When the reaction Ru(Me-amd)2(CO)2* + O* → Ru(Me-amd)2(CO)* + CO2* on Ru(0001) (Me-amd: N,N'-dimethylacetamidinate) is calculated with rev-vdW-DF2 (remark: this method missed its lab check; only an estimate, as no saddle converged), the activation energy relative to the separately adsorbed reactants is 1.18 eV.

When the reaction H2* + O* → OH* + H* on Mo(111) is calculated with optB88-vdW//rev-vdW-DF2 (remark: the same calculation in rev-vdW-DF2 missed its lab check), the activation energy relative to the separately adsorbed reactants is 0.46 eV.

When *HCOOH + *Cl → *HCOO + *HCl on Ir(111) is calculated with optB88-vdW//rev-vdW-DF2 (remark: the same calculation in rev-vdW-DF2 missed its lab check; the top lies below the separated reactants or products), the activation energy relative to the separately adsorbed reactants is 0.30 eV.

We ran r²SCAN+rVV10//rev-vdW-DF2 on the reaction cod* + O* → cyclo[CH2CH2CHCHCH2CHCHCH]* + OH* on Rh(111) (cod: 1,5-cyclooctadiene) (remark: the same calculation in rev-vdW-DF2 missed its lab check; the slab's lower magnetic state isn't used) and found that its activation energy relative to the separately adsorbed reactants is 1.09 eV.